Computed values

At the PBEsol level, interstitial C in silicon (Si) (neutral) (remark: rough, as its electronic state depends on the k-points; rough, as it relaxed to another structure than r2SCAN's; that move may be an artifact of one k-point; rough, as its distortion may be an artifact of one k-point) shows an on-site force constant of C (softest direction) of 2.5 eV/Å², an on-site force constant of C (intermediate direction) of 24.6 eV/Å² and an on-site force constant of C (stiffest direction) of 30.6 eV/Å². At the HSE06 level, C replacing O in c-indium(III) oxide (charge -1, 1 unpaired electron) shows an on-site force constant of C (softest direction) of 8.3 eV/Å², an on-site force constant of C (intermediate direction) of 13.5 eV/Å² and an on-site force constant of C (stiffest direction) of 22.6 eV/Å². According to HSE06, C replacing P in gallium phosphide (GaP) (charge -1) has an on-site force constant of C (in any direction) of 16.2 eV/Å².